vdW-DF-cx gives YPSe4 (P-1) a magnetization M of 0.0 μB per atom.